When V4FeSe4 (I4/m, #87) is calculated with r2SCAN meta-GGA (remark: doubtful), the magnetic moment is 0.01 μ_B/atom.
We ran r2SCAN meta-GGA on FePt3Cu2 (P4/mmm, #123) and found that its magnetic moment is 0.69 μ_B/atom.